Calculated properties

1. decomposition of an adsorbed C6 chain to adsorbed CCCCC and a carbon adatom on silicon-terminated NbSi2(10-12), chain-C6: a chain of bare carbon atoms: r2SCAN+rVV10//rev-vdW-DF2 (remark: not checked against measurements) energy of reaction with all species adsorbed separately 0.71 eV
2. α-cristobalite SiO2(101) surface with a single-silanol density of 4.9 nm⁻², reaction O-Zr(NMe2)3* + H → O-Zr(NMe2)2* + HNMe2 (ligand's removal by a hydrogen atom; following O-H* + Zr(NMe2)4 → O-Zr(NMe2)3* + HNMe2; the grafted Zr is bonded to one O and one OH of the surface), in-plane supercell area 1.63 nm²: rev-vdW-DF2//r2SCAN+rVV10 (remark: not checked against measurements; other bonds change too) ΔE_rxn from the separated reactants to the separated products -0.93 eV, reaction energy from separated reactants to adsorbed products, before desorption -1.57 eV, energy required to desorb the gaseous product 0.63 eV
3. the reaction Co(CH3)Cl* → CoCl* + CH3* on Al/Co-terminated CoAl(110): rev-vdW-DF2 (remark: this method puts whole depositions too far uphill; the program warned about an electronic state) energy of reaction with all species adsorbed separately -0.50 eV
4. clean (0001) facet of Ru, reaction HfCpCl3 → Hf(C5H5)Cl2* + Cl* (HfCpCl3 = trichloro(cyclopentadienyl)hafnium) at a full inhibitor layer of (dimethylamino)trimethylsilane (bound by SiMe3(NMe2) → SiC5H14N* + ½ H2; 1.9 per nm²), in-plane cell area 1.57 nm²: rev-vdW-DF2//r2SCAN+rVV10 (remark: not checked against measurements; the inhibitors move aside, over an unknown barrier) reaction energy before product desorption, relative to the separated reactants -0.91 eV
5. CH3CH_ad → CH3_ad + CH_ad on NiSi(010) (Ni/Si-term., b < a < c): r2SCAN+rVV10//rev-vdW-DF2 (remark: not checked against measurements) energy of reaction with all species adsorbed separately -0.27 eV
6. amorphous TiO2 with 4.1×10¹⁴ OH/cm², reaction HfCp(NMe2)3 → Hf(C5H5)(NMe2)2* + NMe2* (HfCp(NMe2)3 = (cyclopentadienyl)tris(dimethylamido)hafnium), in-plane cell area 1.46 nm²: optB88-vdW//r2SCAN+rVV10 (remark: not checked against measurements; one patch of a glass that a learned potential made) reaction energy before product desorption, relative to the separated reactants -2.12 eV
7. otherwise clean Si(001)-2×1 under +3.0% in-plane strain, reaction BH2* → BH* + H* (decomposition of an adsorbed fragment; the group's H moves to a surface Si atom that is three or more bonds from its site, and its B atom bonds to a surface Si atom that is two bonds from its site) at the two atoms of one dimer (Si-BH2 and Si-H), in-plane supercell area 2.51 nm²: RPBE//r2SCAN+rVV10 (remark: not checked against measurements; a bare dimer is flat rather than buckled in some state; its electronic state is in doubt; on this stretched face a flat dimer may be lower; the surface rearranged as it relaxed) ΔE_rxn -0.28 eV
8. dissociation of adsorbed Rh(CH2CHCH2)2 into adsorbed Rh(CH2CHCH2)(CH2CHCH) and H on Rh(211): optB88-vdW//rev-vdW-DF2 (remark: this method puts whole depositions too far uphill) energy of reaction with all species adsorbed separately -0.12 eV
9. the reaction CH3C* + O* → CH2C* + OH* on Ir(211): optB88-vdW//rev-vdW-DF2 (remark: not checked against measurements) energy of reaction with all species adsorbed separately 0.18 eV
10. cyclo[C(CH2CH3)(SiI2)CHCHCHCH]* decomposition to (EtCp)* and SiI2* over Ni-terminated δ-Ni2Si(100) (indexed with b < a < c): optB88-vdW//rev-vdW-DF2 (remark: not checked against measurements; a bond is so stretched that an adsorbate may be little more than its pieces) energy of reaction with all species adsorbed separately -0.56 eV
11. clean AlAs(110) surface, reaction Zn (adatom) + Al (top layer) → Zn (top layer) + Al (adatom) (an adatom's exchange into the top layer), in-plane supercell area 1.36 nm²: RPBE//r2SCAN+rVV10 (remark: not checked against measurements) ΔE_rxn 0.88 eV, energy of reaction to the product, lowest-energy site found 0.19 eV
12. dissociation of adsorbed CH3OH into adsorbed CH2OH and H on Mo(110): optB88-vdW//rev-vdW-DF2 (remark: not checked against measurements) energy of reaction with all species adsorbed separately -0.47 eV
13. reaction of adsorbed H2O with adsorbed O to form 2 adsorbed OH on the Al/Ir-terminated (110) surface of IrAl: optB88-vdW//rev-vdW-DF2 (remark: not checked against measurements) energy of reaction with all species adsorbed separately -0.16 eV
14. WOF4(a) + H(a) → WOF3(a) + HF(a) on tetragonal WSi2(112) (Si-terminated): rev-vdW-DF2 (remark: this method puts whole depositions too far uphill) energy of reaction with all species adsorbed separately -0.32 eV
15. surface step CH3CH(CH2)NCHCNC(CH2)CH2* + O* → CH3CH(CH)NCHCNC(CH2)CH2* + OH* on the (111) face of nickel: optB88-vdW//rev-vdW-DF2 (remark: not checked against measurements) energy of reaction with all species adsorbed separately 0.08 eV
16. bare Cu(111), reaction [C2F3O2]* + HfCl4 → Cl* + [C2F3O2]HfCl3* at a full inhibitor layer of CF3COOH (bound by CF3COOH → C2O2F3* + ½ H2; 6.1 per nm²), less one molecule per cell,, 1.48 nm² cell: optB88-vdW//r2SCAN+rVV10 (remark: not checked against measurements) reaction energy before product desorption, relative to the separated reactants -1.17 eV
17. *SiFI3 → *SiI3 + *F on NiSi2(111) (Si-terminated): r2SCAN+rVV10//rev-vdW-DF2 (remark: not checked against measurements) energy of reaction with all species adsorbed separately -1.18 eV
18. surface reaction SiH2F_ads → SiHF_ads + H_ads on Ti5Si3(0001), Si/Ti termination: RPBE//rev-vdW-DF2 (remark: not checked against measurements; the program warned about an electronic state; its magnetic state may differ from rev-vdW-DF2's) energy of reaction with all species adsorbed separately -0.50 eV
19. amorphous Si2N2O (1.7 NH2/nm², 3.4 OH/nm², 3.4 NH/nm²), reaction N-H* + HfCl4 → N-HfCl3* + HCl, in-plane cell area 1.18 nm²: HSE06-D3(BJ)//r2SCAN+rVV10 (remark: not checked against measurements; its edge-sharing tetrahedra may be unusually reactive; one patch of a glass that a learned potential made; the slab has a lower form) reaction energy before product desorption, relative to the separated reactants -0.71 eV, ΔE_rxn (separated reactants → separated products) -0.26 eV, energy of desorption of the volatile product 0.45 eV
20. the reaction HCHO* → HCO* + H* on Sc/Si-terminated ScSi(010) (axes c < a < b): rev-vdW-DF2 (remark: not checked against measurements; the program warned about an electronic state) energy of reaction with all species adsorbed separately 0.08 eV
21. the reaction Ti(CH3CH(CH3)O)2* → Ti(CH3CH(CH3)O)* + CH3CH(CH3)O* on Al-terminated Al3Ti(110): rev-vdW-DF2 (remark: this method puts whole depositions too far uphill) energy of reaction with all species adsorbed separately 0.76 eV
22. a-Si3N4 surface bearing 4.3 NH2 groups and 4.3 NH groups per nm², reaction N-H* + MoCl5 → N-MoCl4* + HCl at a full inhibitor layer of butanoic acid (bound by nPrCOOH + NH2* → C4H7O2* + NH3; 4.3 per nm²), less one molecule per cell,, in-plane cell area 1.16 nm²: optB88-vdW//r2SCAN+rVV10 (remark: not checked against measurements; its edge-sharing tetrahedra may be unusually reactive; one patch of a glass that a learned potential made; the separated products may be too high; the slab has a lower form) ΔE_rxn (separated reactants → separated products) 0.76 eV
23. surface reaction CH4* → CH3* + H* on the Si-terminated MnP-type RhSi(011) surface (axes b < a < c): rev-vdW-DF2 (remark: not checked against measurements) energy of reaction with all species adsorbed separately -0.31 eV
24. otherwise H-terminated Si(001)-(2×1), reaction SiH2Cl* → SiH* + HCl(g) (elimination from an adsorbed fragment; the group's Cl leaves with one of its own H atoms) at the two atoms of one dimer (Ge-SiH2Cl and Ge-H), in-plane supercell area 2.36 nm²: HSE06-D3(BJ)//r2SCAN+rVV10 (remark: not checked against measurements) ΔE_rxn (separated products) 2.74 eV, reaction energy, final state = products on the surface before desorption 2.45 eV, energy required to desorb the gaseous product 0.28 eV